Calculated properties

DFT (LDA) predicts that the point defect Zr_{Y} in LaYAgZn (P4mm, #99) (substitution level 1/8) has a DOS near EF (about ±0.4 eV) of 0.941 states/eV per atom.
DFT (LDA) predicts that the (11-20) surface of Co₃Ag₃Cu (R3m, #160) (slab thickness = 6.7 Å) has an electron work function of 4.41 eV.
DFT-r2SCAN predicts that Mn substituting for Fe (site 6 of 6) in Fe6Co4PdNi (P4mm) (16.7% Mn) has a DOS near EF (about ±0.4 eV) of 0.598 states/eV per atom, a spin polarisation near the Fermi level of -52.96 %, a total spin moment ms of the cell of 26.38 Bohr magnetons and a largest single-site spin moment (m_max) of 3.334 Bohr magnetons.
DFT-PBEsol predicts that a neutral Ca vacancy (site 2 of 2) in Ca2HfTaN4 (P2/m) (32-atom cell, from the pure elements) has a ΔEf of 2.72 eV.
DFT-PBEsol gives the (100) surface of YAgS₂ (P2/m, #10) (slab thickness = 19.4 Å) an electron affinity of 3.35 eV.
DFT-PBEsol predicts that the (110) surface of Ti₂V₂GaS₈ (Imm2, #44) (slab thickness = 14.5 Å) has a magnetic moment per atom of 0.12 Bohr magnetons per atom.
vdW-DF2 predicts that Fe₇Co₅PdNi (P4mm, #99) has a DOS near EF (about ±0.4 eV) of 0.872 states/eV per atom, a spin polarisation near the Fermi level of -66.41 % and a largest single-site spin moment (m_max) of 2.794 Bohr magnetons.
AM05 predicts that Sc₂Co₂Si (C2/m, #12) has a DOS near EF (about ±0.4 eV) of 0.959 states/eV per atom.
DFT (LDA) gives the point defect Pb_{Al} in Cr₃Al (Pm-3n, #223) (substitution level 1/8) (remark: doubtful: it includes the strain energy of another functional's geometry) a substitution energy E_sub of 2.91 eV.
TASK predicts that TaMoN (P4/nmm, #129) has a DOS near EF (about ±0.4 eV) of 0.245 states/eV per atom.
DFT-r2SCAN gives the (001) surface of Ir2Co5 (C2/m) (16.8 Å film) (remark: doubtful: two programs disagree under PBEsol) a DOS near EF (about ±0.2 eV) of 0.807 states/eV per atom.
r2SCAN+SOC gives La₂Pt₄ZnGa₃ (P-4m2, #115) a DOS near EF (about ±0.4 eV) of 0.608 states/eV per atom.
PET-OMat-S (machine-learned potential) predicts that the point defect In_{Sb}⁰ (site 1 of 2) in In₅AsSb₄ (C2/m, #12) (30-atom supercell, elemental reference states) has a ΔEf of -0.11 eV.
DFT-r2SCAN gives KCNSe (P2₁/c, #14) a cell volume per atom of 24.7 A^3/atom.
DFT-r2SCAN gives the point defect Ag_{Cu} in 2H-copper aluminum oxide (P6₃/mmc, #194) (substitution level 1/8) a lattice parameter along the a axis of 2.847 Å, a c of 11.43 Å, an average nearest-neighbor distance at the 2-coordinate dopant site of 2.020 Å and an atomic volume change ΔΩ/Ω0 of 1.350 %.
vdW-DF-cx predicts that the point defect Zn_{Ga} (site 4 of 9) in Ir₂Ga₉ (Pc, #7) (substitution level 1/36) has a DOS near EF (about ±0.4 eV) of 0.225 states/eV per atom.